Computed values

aqueous-phase oxidation of Si(OH)2-Si at its Si-Si bond (edge site, H-passivated Si10 cluster, (100) model) by H2O2 with HF, 3 further explicit waters, etchant at 1 mol/L, its parts already together, multistep oxidation | ωB97M-V/C-PCM//B3LYP-D4 (remark: this method missed its lab check) | Gibbs free energy of activation ΔG‡ at 25 °C for the greatest climb from the reactants or any previously reached minimum: 90.5 kJ/mol | log₁₀(k_TST/s⁻¹) per bond (25 °C, [preassociated etchant] = 1 M): -3.1
HF-mediated Si–O bond scission in the SiO2 model cluster Si(OH)3-OSi(OH)3 in water, no further explicit waters, etchant at 1 mol/L, associative path | r²SCAN-D4/SMD//B3LYP-D4 (remark: this method missed its lab check) | Gibbs free energy of activation ΔG‡ at 25 °C for the greatest climb from the reactants or any previously reached minimum: 87.7 kJ/mol | log10 of the pseudo-first-order Eyring rate constant per bond in s⁻¹ at 25 °C and 1 mol/L etchant: -2.6